Calculated properties

crystal	case	theory	remark	result
surface reaction SiHCl* → SiCl* + H* on the Si-terminated IrSi(011) surface (axes b < a < c)	-	harmonic transition-state theory on r²SCAN+rVV10//rev-vdW-DF2	the same calculation in rev-vdW-DF2 missed its lab check on barriers; the saddle has no imaginary mode on a rigid slab	log10 of the forward rate constant in s⁻¹ (200 °C) 9.1; log10 of the forward rate constant in s⁻¹ (300 °C) 9.8; log10 of the forward rate constant in s⁻¹ (400 °C) 10.2; log10 of the backward rate constant in s⁻¹ (300 °C, per site at unit coverages) 9.7
amorphous In-Zn oxide (In:Zn = 5:1)	O atom (bonded to 4 In; 2.77 Å from the defect) at interstitial H (charge +1; as a hydroxyl; nearest metals In at 2.5 Å, In at 2.7 Å, In at 2.8 Å, In at 2.8 Å and In at 2.9 Å)	DFT-r2SCAN	not checked against measurements; a learned potential made the glass; without the cell's charged background, about 0.2 eV higher per unit of positive charge; with the core hole its sign may differ	initial-state O 1s binding-energy shift (relative to its element's mean in the defect-free film) -0.11 eV; initial-state O 1s binding-energy shift (relative to the same atom without the defect) -0.15 eV